DFT results

RPBE//rev-vdW-DF2 predicts that the reaction Ru(chd)* → Ru(cyclo[CH2CHCHCHCHCH])* + H* on Ru(10-11) (chd: 1,3-cyclohexadiene) (remark: the barrier may be too low, as DFT didn't follow the whole path) has an activation energy from the adsorbed reactant of 0.26 eV.